Within a fit to the RPA's screening (on r2SCAN's bands), Mg$_{4}$ZnO$_{5}$ in C2/m is found to have an inverse range of the screening of 1.47 Å⁻¹.
BaTbAgS3 in C2/m was studied in a fit to the RPA's screening (on r2SCAN's bands), where its inverse range of the screening equals 1.28 Å⁻¹.
Within a fit to the RPA's screening (on r2SCAN's bands), K6CdTe4 in P63mc is found to have an inverse range of the screening of 1.09 Å⁻¹.
Within a fit to the RPA's screening (on r2SCAN's bands), NaAg$_{4}$F$_{5}$ in I4/m is found to have an inverse range of the screening of 1.40 Å⁻¹.